Simulation summary

At the DFT-PBE level, PdPtNi2 (Pmm2) (on the lattice of FePtNi2) shows a DOS within ~0.2 eV of EF of 1.671 states/eV per atom, a Fermi-surface average of vF of 1.994 10⁵ m/s, a spin polarization near the Fermi level of -73.96 % and a largest atomic spin magnetic moment of 0.798 Bohr magnetons.

According to PBE+D3(BJ), GeSiN2O (Cm) has a calculated minimum direct energy gap of 3.437 eV.

According to DFT-PBE, PtGa2 (I4/mcm) (remark: doubtful) has a unit-cell edge length c of 5.413 Å.

According to PBE0@PBE, Cd3S2Se (P3m1) (under biaxial strain of -3% in the (0001) plane, other dimensions fixed) has a calculated electronic band gap of 2.3 eV.